First-principles data

rev-vdW-DF2 gives the band of the O-H stretch of hydrogen-bonded OH bonded to Si (the lower in wavenumber of 2 such; one mode per cell) at the reacting site after the step O-HfCl3* + glycol → O-HfCl2(OCH2CH2OH)* + HCl (earlier: HfCl4 binds at O-H and loses Cl as HCl) on (101)-oriented alpha-cristobalite SiO2 with 4.9 Q3 Si-OH surface sites per nm² (simulation cell of 1.6 nm²) (remark: not checked against measurements; the product may have lower forms) an infrared band strength per cell for out-of-plane polarisation of 260 km/mol.